{"formula": "ordered In0.5Ga0.5P0.25Sb0.75", "sg": "Amm2", "case": "neutral antimony antisite on the phosphorus site, relative to the pure elements, supercell of 32 atoms", "xc": "MS-B86bl", "remark": "doubtful: it includes the strain energy of another functional's geometry", "formation enthalpy [eV]": -0.01}
{"formula": "Zr6PdTe2", "sg": "P31m", "case": "neutral Zr vacancy (12-fold site), 27-atom cell, from the pure elements", "xc": "r²SCAN+SOC", "remark": "doubtful: it includes the strain energy of another functional's geometry", "formation enthalpy [eV]": 2.11}
{"formula": "Pt4NiCuAl9", "sg": "Cm", "case": "neutral aluminum monovacancy (site 8 of 9), relative to the pure elements, supercell of 45 atoms", "xc": "r²SCAN+rVV10+SOC", "remark": "doubtful: it includes the strain energy of another functional's geometry", "formation enthalpy [eV]": 2.31}
{"formula": "KVS2O8", "sg": "C2/m", "case": "neutral oxygen monovacancy (site 1 of 3), relative to the pure elements, supercell of 36 atoms", "xc": "HSE06 hybrid DFT", "remark": "doubtful: it includes the strain energy of another functional's geometry", "formation enthalpy [eV]": 3.11}
{"formula": "YbBi2O4I", "sg": "P4/mmm", "case": "neutral Bi vacancy, 32-atom cell, from the pure elements", "xc": "DFT (PBEsol)", "formation enthalpy [eV]": 5.60}
{"formula": "La7Ir3", "sg": "P63mc", "case": "neutral lanthanum monovacancy (site 3 of 3), La-rich environment, 40 atoms per supercell", "xc": "r2SCAN meta-GGA", "formation enthalpy [eV]": 1.91}
{"formula": "Ti5Pt4Pd", "sg": "P4/mmm", "case": "neutral titanium monovacancy (site 2 of 3), relative to the pure elements, supercell of 40 atoms", "xc": "SevenNet-l3i5 (machine-learned potential)", "formation enthalpy [eV]": 1.87}
{"formula": "MoIr2Co", "sg": "Cmcm", "case": "neutral iridium antisite on the molybdenum site, relative to the pure elements, supercell of 32 atoms", "xc": "r²SCAN+rVV10", "remark": "doubtful: it includes the strain energy of another functional's geometry", "formation enthalpy [eV]": 0.32}
{"formula": "Ag2IrF6", "sg": "P-31m", "case": "neutral silver monovacancy, relative to the pure elements, supercell of 27 atoms", "xc": "DFT (PBEsol)", "formation enthalpy [eV]": -0.25}
{"formula": "Mg2ZrRh", "sg": "C2/m", "case": "neutral rhodium antisite on the magnesium site (12-fold site), relative to the pure elements, supercell of 32 atoms", "xc": "r2SCAN meta-GGA", "formation enthalpy [eV]": -0.44}
{"formula": "Nb3WMo4", "sg": "P4/mmm", "case": "neutral molybdenum monovacancy (14-fold site), relative to the pure elements, supercell of 32 atoms", "xc": "rMS-RPBEl", "remark": "doubtful: it includes the strain energy of another functional's geometry", "formation enthalpy [eV]": 3.87}
{"formula": "SrMg2Zn2", "sg": "I4/mmm", "case": "neutral strontium antisite on the zinc site, relative to the pure elements, supercell of 25 atoms", "xc": "DFT (PBEsol)", "formation enthalpy [eV]": 1.83}
{"formula": "Ra2CuPoO6", "sg": "Fm-3m", "case": "neutral Cu vacancy, 40-atom cell, from the pure elements", "xc": "r2SCAN meta-GGA", "remark": "doubtful", "formation enthalpy [eV]": 3.43}
{"formula": "Y6GaSn2", "sg": "P-62m", "case": "neutral gallium antisite on the tin site, relative to the pure elements, supercell of 27 atoms", "xc": "r²SCAN+rVV10", "formation enthalpy [eV]": 0.82}
{"formula": "Sc3GaAl2N6", "sg": "P-3m1", "case": "neutral scandium monovacancy (site 2 of 2), relative to the pure elements, supercell of 48 atoms", "xc": "r²SCAN+rVV10", "remark": "doubtful: it includes the strain energy of another functional's geometry", "formation enthalpy [eV]": 9.75}
{"formula": "MgRh2NiN", "sg": "P4/mmm", "case": "neutral nitrogen monovacancy, relative to the pure elements, supercell of 30 atoms", "xc": "SOGGA11", "remark": "doubtful: it includes the strain energy of another functional's geometry", "formation enthalpy [eV]": -0.38}